1. RuAl (Pm-3m), randomly placed interstitial N atoms, 6.1 per 100 lattice sites: DFT-PBEsol shortest distance from N to the nearest N 3.08 Å, shortest distance from N to the nearest Al 1.76 Å, shortest distance from N to the nearest Ru 2.04 Å, shortest distance from Al to the nearest Al 2.47 Å, shortest distance from Al to the nearest Ru 2.39 Å, shortest distance from Ru to the nearest Ru 2.88 Å
2. amorphous Ti<sub>54</sub>B<sub>36</sub>N<sub>10</sub> (a-Ti<sub>54</sub>B<sub>36</sub>N<sub>10</sub>), from a melt-quench simulation: DFT-PBEsol (remark: some light atoms bonded to each other; a learned potential made the glass) shortest distance from N to the nearest N 2.47 Å, shortest distance from N to the nearest B 1.43 Å, shortest distance from N to the nearest Ti 1.91 Å, shortest distance from B to the nearest B 1.62 Å, shortest distance from B to the nearest Ti 2.06 Å, shortest distance from Ti to the nearest Ti 2.38 Å